Calculated properties

SnPbGe₃Si₃ (space group Pm, no. 6), (001) plane strained biaxially by -1% / DFT-r2SCAN (remark: without LO-TO splitting) / top zone-centre optical mode 400 1/cm